1. Zr3S2Te4 (P3m1): r²SCAN+rVV10 C33 35.01 GPa, C44 11.33 GPa, VRH Poisson's ratio 0.223
2. Ga2S2Te (I4_1md, no. 109): DFT-r2SCAN C33 55.40 GPa, C44 24.75 GPa, VRH Poisson's ratio 0.201, speed of sound (longitudinal, polycrystalline) 3.796 km s⁻¹, S-wave velocity of the polycrystalline material 2.321 km s⁻¹, Debye temperature ΘD from the average sound velocity 257.6 K
3. Li4Ge4AsP3 (R3m, no. 160): DFT-PBEsol C33 35.60 GPa, C44 18.47 GPa, highest phonon frequency at q = 0 for the cell used in the calculation 365.7 1/cm, VRH Poisson's ratio 0.219, speed of sound (longitudinal, polycrystalline) 4.489 km s⁻¹, S-wave velocity of the polycrystalline material 2.692 km s⁻¹
4. strontium lanthanum tantalum oxide (Sr2LaTaO6) (R-3, no. 148): DFT-PBEsol C33 183.9 GPa, C44 39.96 GPa, VRH Poisson's ratio 0.330, speed of sound (longitudinal, polycrystalline) 5.425 km s⁻¹, S-wave velocity of the polycrystalline material 2.730 km s⁻¹, Debye temperature ΘD from the average sound velocity 369.6 K
5. SrPt2Ga3 (P6/mmm): DFT-HSE06 C33 217.7 GPa, C44 41.23 GPa, VRH Poisson's ratio 0.335, speed of sound (longitudinal, polycrystalline) 3.927 km s⁻¹, S-wave velocity of the polycrystalline material 1.954 km s⁻¹, Debye temperature ΘD from the average sound velocity 245.4 K
6. K2NaAuO (P4/mmm): DFT-PBEsol C33 59.23 GPa, C44 13.91 GPa, VRH Poisson's ratio 0.251, speed of sound (longitudinal, polycrystalline) 3.265 km s⁻¹, S-wave velocity of the polycrystalline material 1.883 km s⁻¹, Debye temperature ΘD from the average sound velocity 213.4 K
7. intermetallic HfNi6Ga (P4/mmm, no. 123): DFT-PBEsol C33 266.7 GPa, C44 129.4 GPa, VRH Poisson's ratio 0.311, speed of sound (longitudinal, polycrystalline) 5.508 km s⁻¹, S-wave velocity of the polycrystalline material 2.884 km s⁻¹, Debye temperature ΘD from the average sound velocity 423.0 K
8. rubidium potassium magnesium antimonide (RbKMg2Sb2) (P4mm, no. 99): DFT-PBEsol C33 34.04 GPa, C44 10.29 GPa, VRH Poisson's ratio 0.247, speed of sound (longitudinal, polycrystalline) 3.456 km s⁻¹, S-wave velocity of the polycrystalline material 2.004 km s⁻¹, Debye temperature ΘD from the average sound velocity 208.4 K
9. Ir2InSn (P4/mmm): DFT-HSE06 C33 310.9 GPa, C44 42.99 GPa, VRH Poisson's ratio 0.362, speed of sound (longitudinal, polycrystalline) 4.335 km s⁻¹, S-wave velocity of the polycrystalline material 2.014 km s⁻¹, Debye temperature ΘD from the average sound velocity 264.0 K
10. Hf4ZnP (I422): DFT-PBEsol C33 232.1 GPa, C44 97.56 GPa, Drude plasma energy ħω_p averaged over directions 3.346 eV, unscreened plasma energy in the basal plane 3.072 eV, intraband plasma frequency ωp (E ∥ c) 3.837 eV, (ρλ)_avg over directions 13.65 10⁻¹⁶ Ω m²
11. AgHg2AlS4 (I-42m): DFT-PBEsol C33 76.83 GPa, C44 24.34 GPa, VRH Poisson's ratio 0.376, speed of sound (longitudinal, polycrystalline) 3.875 km s⁻¹, S-wave velocity of the polycrystalline material 1.728 km s⁻¹, Debye temperature ΘD from the average sound velocity 204.4 K
12. intermetallic Au2ZnGa2 (P-3m1, no. 164): DFT-HSE06 C33 200.9 GPa, C44 38.06 GPa, VRH Poisson's ratio 0.331, speed of sound (longitudinal, polycrystalline) 3.669 km s⁻¹, S-wave velocity of the polycrystalline material 1.843 km s⁻¹, Debye temperature ΘD from the average sound velocity 235.0 K
13. silver magnesium aluminum selenide (AgMg2AlSe4) (I-42m, no. 121): DFT-PBEsol C33 63.53 GPa, C44 22.06 GPa, VRH Poisson's ratio 0.363, speed of sound (longitudinal, polycrystalline) 4.263 km s⁻¹, S-wave velocity of the polycrystalline material 1.979 km s⁻¹, Debye temperature ΘD from the average sound velocity 226.7 K
14. potassium lithium antimonide (KLi2Sb) (R3m, no. 160): DFT-PBEsol C33 32.53 GPa, C44 2.40 GPa, VRH Poisson's ratio 0.263
15. intermetallic Hf2Ti3Mn (R-3m, no. 166): DFT-PBEsol C33 216.7 GPa, C44 34.08 GPa, VRH Poisson's ratio 0.349, speed of sound (longitudinal, polycrystalline) 4.582 km s⁻¹, S-wave velocity of the polycrystalline material 2.205 km s⁻¹, Debye temperature ΘD from the average sound velocity 288.1 K
16. Zr2WMo3 (R-3m): DFT-PBEsol C33 318.0 GPa, C44 67.39 GPa, Drude plasma energy ħω_p averaged over directions 5.061 eV, unscreened plasma energy in the basal plane 5.126 eV, intraband plasma frequency ωp (E ∥ c) 4.928 eV, (ρλ)_avg over directions 11.74 10⁻¹⁶ Ω m²
17. intermetallic NiRh2Ga3 (P4/mmm, no. 123): DFT-PBEsol C33 234.6 GPa, C44 81.54 GPa, Drude plasma energy ħω_p averaged over directions 4.931 eV, unscreened plasma energy in the basal plane 5.243 eV, intraband plasma frequency ωp (E ∥ c) 4.237 eV, (ρλ)_avg over directions 11.89 10⁻¹⁶ Ω m²
18. lutetium vanadium nitride (LuVN2) (P6_3/mmc, no. 194): DFT-HSE06 C33 611.4 GPa, C44 168.8 GPa, VRH Poisson's ratio 0.217, speed of sound (longitudinal, polycrystalline) 6.966 km s⁻¹, S-wave velocity of the polycrystalline material 4.186 km s⁻¹, Debye temperature ΘD from the average sound velocity 629.8 K
19. intermetallic YCu4Zn2 (I4/mmm, no. 139): DFT-PBEsol C33 220.7 GPa, C44 35.71 GPa, VRH Poisson's ratio 0.333, speed of sound (longitudinal, polycrystalline) 4.723 km s⁻¹, S-wave velocity of the polycrystalline material 2.364 km s⁻¹, Debye temperature ΘD from the average sound velocity 326.4 K
20. Ti3VC2P2 (P3m1, no. 156): DFT-PBEsol C33 384.7 GPa, C44 203.5 GPa, VRH Poisson's ratio 0.258, speed of sound (longitudinal, polycrystalline) 8.695 km s⁻¹, S-wave velocity of the polycrystalline material 4.965 km s⁻¹, Debye temperature ΘD from the average sound velocity 720.9 K
21. SrPd2SiSb (I4mm, no. 107): HSE12 C33 136.9 GPa, C44 38.52 GPa, VRH Poisson's ratio 0.322, speed of sound (longitudinal, polycrystalline) 4.357 km s⁻¹, S-wave velocity of the polycrystalline material 2.234 km s⁻¹, Debye temperature ΘD from the average sound velocity 271.0 K
22. barium aluminum hydride (BaAl2H2) (P-3m1, no. 164): DFT-HSE06 C33 51.95 GPa, C44 41.36 GPa, VRH Poisson's ratio 0.149, speed of sound (longitudinal, polycrystalline) 5.174 km s⁻¹, S-wave velocity of the polycrystalline material 3.323 km s⁻¹, Debye temperature ΘD from the average sound velocity 411.4 K
23. intermetallic Ta3HfW2 (P4/mmm, no. 123): DFT-HSE06 C33 287.1 GPa, C44 51.88 GPa, VRH Poisson's ratio 0.366, speed of sound (longitudinal, polycrystalline) 4.076 km s⁻¹, S-wave velocity of the polycrystalline material 1.873 km s⁻¹, Debye temperature ΘD from the average sound velocity 240.1 K
24. barium magnesium hydride (Ba2MgH6) (P-3m1, no. 164): DFT-PBEsol C33 84.07 GPa, C44 34.61 GPa, VRH Poisson's ratio 0.181, speed of sound (longitudinal, polycrystalline) 4.607 km s⁻¹, S-wave velocity of the polycrystalline material 2.874 km s⁻¹, Debye temperature ΘD from the average sound velocity 396.3 K
25. GeSi7C2 (R3m, no. 160): DFT-PBEsol C33 271.9 GPa, C44 53.67 GPa, VRH Poisson's ratio 0.270, empirically predicted hardness HV 8.670 GPa, speed of sound (longitudinal, polycrystalline) 7.783 km s⁻¹, S-wave velocity of the polycrystalline material 4.370 km s⁻¹
26. Al5PSb4 (R3m, no. 160): DFT-PBEsol C33 113.5 GPa, C44 27.04 GPa, VRH Poisson's ratio 0.274, empirically predicted hardness HV 4.631 GPa, speed of sound (longitudinal, polycrystalline) 4.983 km s⁻¹, S-wave velocity of the polycrystalline material 2.780 km s⁻¹
27. copper silver tin antimonide (Cu2Ag2SnSb) (P4mm, no. 99): DFT-PBEsol C33 168.6 GPa, C44 28.28 GPa, VRH Poisson's ratio 0.354, speed of sound (longitudinal, polycrystalline) 3.954 km s⁻¹, S-wave velocity of the polycrystalline material 1.880 km s⁻¹, Debye temperature ΘD from the average sound velocity 241.5 K
28. intermetallic PdAuCoSn2 (P3m1, no. 156): DFT-HSE06 C33 210.9 GPa, C44 27.51 GPa, VRH Poisson's ratio 0.380, speed of sound (longitudinal, polycrystalline) 3.984 km s⁻¹, S-wave velocity of the polycrystalline material 1.752 km s⁻¹, Debye temperature ΘD from the average sound velocity 225.0 K
29. cobalt cadmium germanide (Co2CdGe2) (P-3m1, no. 164): DFT-PBEsol C33 334.1 GPa, C44 31.92 GPa, VRH Poisson's ratio 0.368, speed of sound (longitudinal, polycrystalline) 4.619 km s⁻¹, S-wave velocity of the polycrystalline material 2.111 km s⁻¹, Debye temperature ΘD from the average sound velocity 289.5 K
30. barium yttrium sulfide (BaY2S3) (P-3m1, no. 164): DFT-PBEsol C33 127.2 GPa, C44 67.40 GPa, Drude plasma energy ħω_p averaged over directions 4.559 eV, unscreened plasma energy in the basal plane 4.856 eV, intraband plasma frequency ωp (E ∥ c) 3.899 eV, (ρλ)_avg over directions 17.73 10⁻¹⁶ Ω m²
31. MoNi3Zn2 (P4/mmm): DFT-PBEsol C33 236.2 GPa, C44 133.7 GPa, Drude plasma energy ħω_p averaged over directions 5.223 eV, unscreened plasma energy in the basal plane 5.384 eV, intraband plasma frequency ωp (E ∥ c) 4.886 eV, (ρλ)_avg over directions 9.761 10⁻¹⁶ Ω m²
32. Ti3C2V (P6_3/mmc, no. 194): DFT-PBEsol C33 256.5 GPa, C44 39.21 GPa, VRH Poisson's ratio 0.341, speed of sound (longitudinal, polycrystalline) 7.056 km s⁻¹, S-wave velocity of the polycrystalline material 3.465 km s⁻¹, Debye temperature ΘD from the average sound velocity 506.3 K